According to DFT (r2SCAN), interstitial Mn in diamond cubic Si (Fd-3m) (in its lowest form at each charge) has a lowest principal elastic dipole moment at charge 0 (positive sign: defect expands the lattice) of 0.5 eV, an intermediate eigenvalue of the elastic dipole tensor in charge state 0 (positive for lattice expansion) of 0.5 eV and a highest principal component of the elastic dipole tensor, P_max (charge state 0, positive for expansion of the host) of 2.6 eV.
At the DFT (r2SCAN) level, the Ag(Sn) defect in rutile SnO2 (lowest-energy configuration for each charge state) (remark: the supercell may bias an open shell's anisotropy; not checked against measurements) shows a lowest eigenvalue of the elastic dipole tensor in charge state -1, with the Fermi level at the VBM (positive for lattice expansion) of 4.0 eV, a middle of the three eigenvalues of the elastic dipole P, charge state q = -1, Fermi level pinned at the VBM, P > 0 for expansion of 6.0 eV and a maximum principal elastic dipole, charge -1, EF − E_VBM = 0 (positive for expansion) of 6.2 eV.
At the DD-r2SCAN level, N on O's site next to interstitial H in HfO2 (Pca21) (in its lowest form at each charge) (remark: not checked against measurements) shows a lowest eigenvalue of the elastic dipole tensor in charge state +2, with the Fermi level at the VBM (positive for lattice expansion) of 4.8 eV, a middle of the three eigenvalues of the elastic dipole P, charge state q = +2, Fermi level pinned at the VBM, P > 0 for expansion of 8.5 eV and a maximum principal elastic dipole, charge +2, EF − E_VBM = 0 (positive for expansion) of 15.2 eV.
At the hybrid DFT (HSE06) level, V(O)-H(i) in m-ZrO2 (lowest-energy configuration for each charge state) (remark: not checked against measurements) shows a lowest eigenvalue of the elastic dipole tensor in charge state -1, with the Fermi level at the VBM (positive for lattice expansion) of -5.6 eV, a middle of the three eigenvalues of the elastic dipole P, charge state q = -1, Fermi level pinned at the VBM, P > 0 for expansion of -0.7 eV and a maximum principal elastic dipole, charge -1, EF − E_VBM = 0 (positive for expansion) of 6.9 eV.
At the DFT (r2SCAN) level, H(i)-H(i) in A-La2O3 (lowest-energy configuration for each charge state) (remark: not checked against measurements) shows a lowest principal elastic dipole moment at charge 0 (positive sign: defect expands the lattice) of 1.0 eV, an intermediate eigenvalue of the elastic dipole tensor in charge state 0 (positive for lattice expansion) of 2.9 eV and a highest principal component of the elastic dipole tensor, P_max (charge state 0, positive for expansion of the host) of 3.6 eV.
At the DFT (r2SCAN) level, the N(i) defect in β-Ga2O3 (C2/m, monoclinic) (lowest-energy configuration for each charge state) (remark: the supercell may bias an open shell's anisotropy; not checked against measurements) shows a lowest eigenvalue of the elastic dipole tensor in charge state +1, with the Fermi level at the VBM (positive for lattice expansion) of 8.6 eV, a middle of the three eigenvalues of the elastic dipole P, charge state q = +1, Fermi level pinned at the VBM, P > 0 for expansion of 10.2 eV and a maximum principal elastic dipole, charge +1, EF − E_VBM = 0 (positive for expansion) of 20.7 eV.
At the DD-r2SCAN level, the Fe(i) defect in GaN (lowest-energy configuration for each charge state) (remark: not checked against measurements) shows a lowest eigenvalue of the elastic dipole tensor in charge state +3, with the Fermi level at the VBM (positive for lattice expansion) of 12.3 eV, a middle of the three eigenvalues of the elastic dipole P, charge state q = +3, Fermi level pinned at the VBM, P > 0 for expansion of 22.3 eV and a maximum principal elastic dipole, charge +3, EF − E_VBM = 0 (positive for expansion) of 22.3 eV.
According to DFT (r2SCAN), the V(Ga) defect in GaP (lowest-energy configuration for each charge state) (remark: not checked against measurements) has a lowest eigenvalue of the elastic dipole tensor in charge state -1, with the Fermi level at the VBM (positive for lattice expansion) of -7.3 eV, a middle of the three eigenvalues of the elastic dipole P, charge state q = -1, Fermi level pinned at the VBM, P > 0 for expansion of -6.9 eV and a maximum principal elastic dipole, charge -1, EF − E_VBM = 0 (positive for expansion) of -1.5 eV.
According to DD-r2SCAN, the Ti(Si) defect in beta-Si3N4 (lowest-energy configuration for each charge state) (remark: not checked against measurements) has a lowest principal elastic dipole moment at charge 0 (positive sign: defect expands the lattice) of 8.2 eV, an intermediate eigenvalue of the elastic dipole tensor in charge state 0 (positive for lattice expansion) of 12.3 eV and a highest principal component of the elastic dipole tensor, P_max (charge state 0, positive for expansion of the host) of 14.9 eV.
At the DFT (PBEsol) level, the Ga(Al) defect in θ-Al2Cu (I4/mcm, tetragonal) (remark: not checked against measurements) shows a P_min, lowest principal value of the elastic dipole tensor Pij (P > 0 for expansion) of 0.0 eV, an intermediate eigenvalue of the elastic dipole tensor (positive for lattice expansion) of 0.3 eV and a P1 (elastic dipole principal values ordered P1 ≥ P2 ≥ P3, positive for dilatation of the crystal) of 0.4 eV.
According to DFT (r2SCAN), the Ti(Si) defect in sinoite (Si2N2O) (lowest-energy configuration for each charge state) (remark: the supercell may bias an open shell's anisotropy; not checked against measurements) has a lowest eigenvalue of the elastic dipole tensor in charge state -1, with the Fermi level at the VBM (positive for lattice expansion) of 6.4 eV, a middle of the three eigenvalues of the elastic dipole P, charge state q = -1, Fermi level pinned at the VBM, P > 0 for expansion of 13.0 eV and a maximum principal elastic dipole, charge -1, EF − E_VBM = 0 (positive for expansion) of 16.6 eV.
At the DD-r2SCAN level, the Bi(Zn) defect in ZnO (lowest-energy configuration for each charge state) (remark: not checked against measurements) shows a lowest eigenvalue of the elastic dipole tensor in charge state +2, with the Fermi level at the VBM (positive for lattice expansion) of 13.9 eV, a middle of the three eigenvalues of the elastic dipole P, charge state q = +2, Fermi level pinned at the VBM, P > 0 for expansion of 18.0 eV and a maximum principal elastic dipole, charge +2, EF − E_VBM = 0 (positive for expansion) of 18.0 eV.